We ran DFT-PBEsol on Al₂LaO₆Sc (No. 164) and found that its ΔH_f is -3.20 eV atom⁻¹.

When Ag₇Cu (No. 225) is calculated with hybrid DFT (HSE06), the N(E) within ~0.2 eV of E_F is 0.258 states/eV per atom.

When GaInO₄Sr (No. 74) is calculated with SevenNet-l3i5 (machine-learned potential), the mean atomic volume is 14.3 Å3/atom.

We ran r2SCAN50 on chalcopyrite AgGaSe2 (I-42d) (+1.12% shear strain between [001] and [110]) and found that its strong-absorption onset (α = 10 μm⁻¹) is 4.485 eV, its reflectance at 589 nm is 16.04 %, its index of refraction at 589 nm is 2.336, its optical extinction coefficient at a wavelength of 589 nm is 0.000, its index of refraction at 193 nm is 2.862 and its optical extinction coefficient at a wavelength of 193 nm is 1.078. Experiment gives unstrained AgGaSe2 (chalcopyrite, I-42d) a refractive index of 2.6 (mid-infrared).

When Ir₃Mn₄PtRh₄Si₄ (No. 215) is calculated with SCAN+rVV10 (remark: doubtful: it includes the strain energy of another functional's geometry), the ΔH_f is -0.69 eV atom⁻¹.

When GeSbTa₆ (No. 200) is calculated with OFR2, the N(E) within ~0.2 eV of E_F is 0.890 states/eV per atom.

We ran optB86b-vdW on Sb2InSn (Cmmm) (remark: doubtful: it includes the strain energy of another functional's geometry) and found that its ΔH_f is -0.01 eV atom⁻¹.

When GaS₄V₂ (No. 141) (+2% uniaxial strain along [110], other dimensions held) is calculated with PET-OMat-S (machine-learned potential) (remark: doubtful), the strain energy is 2.970 meV/atom and the stress along the uniaxial loading direction (positive for tension) is 2.547 GPa.

When Ag₆AsPS₆ (No. 146) (at 1.5 GPa) is calculated with r2SCAN+D3(BJ), the mean atomic volume is 19.8 Å3/atom.

We ran evGW@r2SCAN on ilmenite-type cadmium metastannate (-1.2% uniaxial strain along [1-100]) and found that its computed E_g is 3.07 eV. In the lab, unstrained CdSnO3 (ilmenite, R-3) shows a band gap of 3.07 eV.

When Ga₃Rh₄Sc (No. 47) is calculated with DFT-PBEsol, the mean atomic volume is 14.1 Å3/atom.

We ran DFT (r2SCAN) on Mo2N (I41/amd) (+2.4% uniaxial strain along [110], other dimensions held) and found that its reflectance at 589 nm is 57.91 %, its index of refraction at 589 nm is 4.303, its optical extinction coefficient at a wavelength of 589 nm is 3.574, its index of refraction at 193 nm is 1.493 and its optical extinction coefficient at a wavelength of 193 nm is 2.479.